Hg3STe2 [P1] by r²SCAN+D4 (remark: doubtful: it includes the strain energy of another functional's geometry) -> energy per atom referenced to the C2-ordered phase with 38% unlike pairs 4.406 meV atom⁻¹